Simulation summary

PdTl2I2Br4 (space group No. 12); r2SCAN+rVV10 shifted to the HSE06 gap; 589 nm refractive index for polarization 6° off the c-axis: 2.22; refractive index nb at 589 nm: 2.29; refractive index at 589 nm nearly normal to the bc plane: 2.13
Rb4At3Br (space group No. 65); r2SCAN+rVV10; effective mass of electrons: 0.31 m_0